| Formula | Case | Method | Remark | Potential energy relative to the slab at rest and the projectile at infinity [eV] |
|---|---|---|---|---|
| bare Si(111), with adatoms and rest atoms (2×2) | one impact of a neutral 50 eV Ar atom, incident along the normal, on a line that passes 1.28 Å from Si 1.3 Å below the top and 1.35 Å from Si 1.8 Å below the top, slab at 0 K, at the moment of the greatest force on the projectile | r2SCAN+rVV10 on r2SCAN geometries | not checked against measurements; one trajectory, not a mean | 14.72 |